First-principles data

tin diselenide [Fd-3m, No. 227], with the lattice vectors of SnS2 by r2SCAN => calculated smallest direct gap 0.523 eV [experiment: unstrained SnSe2 (CdI2 type (C6), P-3m1): smallest direct gap 1.62 eV (direct transition, optical absorption)]
ZrPtGe [F-43m, No. 216] by PET-MAD-S 1.6 (machine-learned potential) => lowest optical phonon at the zone centre (negative if imaginary) 179.3 cm⁻¹
LaMn4C [Amm2] by PBE => lattice constant a 6.915 Å, lattice constant b 9.052 Å, lattice constant c 5.383 Å
Ti3SeS2 [Cm, No. 8], under uniaxial strain of -1.6% in the [100] direction by PBEsol => volume 14.9 Å³ per atom
ordered Ba0.5Ca0.5SnO3 [P4/mmm, No. 123] by AM05 => mean electron mass 0.19 electron masses
TlNaI2 [P4/mmm] by PBEsol => volume 33.6 Å³ per atom
In3Ga3S2Se4 [Cm, No. 8] by LDA => volume 24.8 Å³ per atom
tin [Imma, No. 74] by PBE => density of states within about 0.4 eV of the Fermi level 0.516 states/eV per atom